{"formula": "Sc4Si", "sg": "P-1", "xc": "r²SCAN", "remark": "the magnetic order is undecided", "net moment [μB/atom]": 0.26}
{"formula": "F7MoSe", "sg": "P2_1/c, no. 14", "xc": "r2SCAN+U+rVV10", "net moment [μB/atom]": 0.00}
{"formula": "AlBHfO5", "sg": "C2/m, no. 12", "xc": "r²SCAN", "net moment [μB/atom]": 0.00}
{"formula": "FeO4Re", "sg": "P2_12_12, no. 18", "xc": "r2SCAN+U", "net moment [μB/atom]": 0.00}
{"formula": "CuGa3O6", "sg": "Ia-3, no. 206", "xc": "r²SCAN", "net moment [μB/atom]": 0.00}
{"formula": "AgBiO4Ru", "sg": "Pnma, no. 62", "xc": "r2SCAN+rVV10", "net moment [μB/atom]": 0.00}
{"formula": "As2C2Ca", "sg": "P-1, no. 2", "xc": "r2SCAN+rVV10", "net moment [μB/atom]": 0.00}
{"formula": "AsCa2MnO6", "sg": "Cc, no. 9", "xc": "r²SCAN", "net moment [μB/atom]": 0.00}
{"formula": "InNbSn", "sg": "Cmce, no. 64", "xc": "r²SCAN", "net moment [μB/atom]": 0.00}
{"formula": "CCoY", "sg": "Cmcm, no. 63", "xc": "r²SCAN", "net moment [μB/atom]": 0.00}
{"formula": "MnS6WZn2", "sg": "P1, no. 1", "xc": "r2SCAN+rVV10", "net moment [μB/atom]": 0.00}
{"formula": "SeTeW", "sg": "Cm, no. 8", "xc": "r2SCAN+rVV10", "net moment [μB/atom]": 0.00}